Ti3Nb2Ir (Cmmm), 193Ir Mössbauer spectrum
functional: r2SCAN
nuclear quadrupole splitting of Ir: -0.73 mm/s
zz component of the Ir electric-field-gradient tensor in its principal axis system: -4.71 ×10²¹ V/m²
Ir-site field-gradient asymmetry parameter: 0.10

IrAsS (Pca21), 193Ir Mössbauer spectrum
functional: r2SCAN
nuclear quadrupole splitting of Ir: -0.83 mm/s
zz component of the Ir electric-field-gradient tensor in its principal axis system: -5.34 ×10²¹ V/m²
Ir-site field-gradient asymmetry parameter: 0.16

tetragonal Sr₂AuAl₇ (P4̄m2), 197Au Mössbauer effect
functional: r2SCAN
nuclear quadrupole splitting of Au: -1.41 mm/s
zz component of the Au electric-field-gradient tensor in its principal axis system: -13.3 ×10²¹ V/m²
Au-site field-gradient asymmetry parameter: 0.00

Sr2ScIrO6 (C2/m), 193Ir Mössbauer spectrum
functional: r2SCAN
nuclear quadrupole splitting of Ir: -0.25 mm/s
zz component of the Ir electric-field-gradient tensor in its principal axis system: -1.50 ×10²¹ V/m²
Ir-site field-gradient asymmetry parameter: 0.62

monoclinic CaAu(SeO₃)₂ (C2/c), 197Au Mössbauer effect
functional: r2SCAN
nuclear quadrupole splitting of Au: 2.21 mm/s
zz component of the Au electric-field-gradient tensor in its principal axis system: 20.0 ×10²¹ V/m²
Au-site field-gradient asymmetry parameter: 0.51

cubic CaIrP (P2₁3), 193Ir Mössbauer effect
functional: r2SCAN
nuclear quadrupole splitting of Ir: 4.55 mm/s
zz component of the Ir electric-field-gradient tensor in its principal axis system: 29.5 ×10²¹ V/m²
Ir-site field-gradient asymmetry parameter: 0.00

tetragonal Au₂Zn₂In (I4/mmm), 197Au Mössbauer effect
functional: r2SCAN
nuclear quadrupole splitting of Au: -2.91 mm/s
zz component of the Au electric-field-gradient tensor in its principal axis system: -27.5 ×10²¹ V/m²
Au-site field-gradient asymmetry parameter: 0.00

tetragonal Hf₂RuIr (P4/mmm), 193Ir Mössbauer effect
functional: r2SCAN
nuclear quadrupole splitting of Ir: -1.17 mm/s
zz component of the Ir electric-field-gradient tensor in its principal axis system: -7.56 ×10²¹ V/m²
Ir-site field-gradient asymmetry parameter: 0.00

Zr6Rh5Au (Immm), 197Au Mössbauer spectrum
functional: r2SCAN
nuclear quadrupole splitting of Au: -0.44 mm/s
zz component of the Au electric-field-gradient tensor in its principal axis system: -4.12 ×10²¹ V/m²
Au-site field-gradient asymmetry parameter: 0.30

EuAuAs (P63/mmc), 197Au Mössbauer spectrum
functional: r2SCAN
nuclear quadrupole splitting of Au: 4.15 mm/s
zz component of the Au electric-field-gradient tensor in its principal axis system: 39.1 ×10²¹ V/m²
Au-site field-gradient asymmetry parameter: 0.00

monoclinic Ag₂AuSbTe₄ (P2/m), 197Au Mössbauer effect
functional: r²SCAN+rVV10
nuclear quadrupole splitting of Au: -2.56 mm/s
zz component of the Au electric-field-gradient tensor in its principal axis system: -24.1 ×10²¹ V/m²
Au-site field-gradient asymmetry parameter: 0.05

CaIrAs (Cmcm), 193Ir Mössbauer spectrum
functional: r2SCAN
nuclear quadrupole splitting of Ir: 1.96 mm/s
zz component of the Ir electric-field-gradient tensor in its principal axis system: 11.8 ×10²¹ V/m²
Ir-site field-gradient asymmetry parameter: 0.67